First-principles data

Calculations on a single Mo adatom on Cu(100) covered by one pseudomorphic Zn layer with RPBE (remark: not checked against measurements; the adatom is metastable, as it's lower once it enters or rearranges the surface; the adatom is partly embedded, or the surface buckles under it; probably depends on the cell's size; the added element's arrangement is assumed) yield an energy barrier for the exchange mechanism with a surface atom of 0.402 eV.